Computed values

r2SCAN meta-GGA predicts that a (010)-oriented In₂MnNiO₆ surface in #14 has a surface energy γ of 1.52 J m⁻².

r2SCAN meta-GGA gives the (111) surface of Ca2Si2As3P in C2 a surface energy γ of 0.72 J m⁻².

r2SCAN meta-GGA predicts that a (021)-oriented CdCu₂GeTe₃S surface in #8 (remark: may be polar) has a surface energy γ of 0.39 J m⁻².

r²SCAN+rVV10 predicts that the (10-1) surface of Hg2SiF5 in P21/m has a surface energy γ of 0.19 J m⁻².

r2SCAN meta-GGA gives a (104)-oriented Zn₄YCa₃ surface in #38 a surface energy γ of 0.79 J m⁻².

r2SCAN meta-GGA gives the (112) surface of Ca2LaCuF8 in I4/mmm a surface energy γ of 0.45 J m⁻².

r2SCAN meta-GGA gives a (001)-oriented CdCu₂GeSeS₃ surface in #8 a surface energy γ of 0.36 J m⁻².

r2SCAN meta-GGA gives a (100)-oriented half-Heusler SnAuMg surface a surface energy γ of 0.99 J m⁻².

r²SCAN+rVV10 gives the (114) surface of BaCdBi2 in I4/mmm a surface energy γ of 0.64 J m⁻².

r2SCAN meta-GGA predicts that a (012)-oriented Sn₄TiO₁₀ surface in #2 has a surface energy γ of 1.34 J m⁻².

r2SCAN meta-GGA predicts that the (301) surface of Hf2CuGe2 in P4/mbm has a surface energy γ of 1.51 J m⁻².

r2SCAN meta-GGA predicts that a (101̄1)-oriented AuThSi surface in #187 has a surface energy γ of 1.25 J m⁻².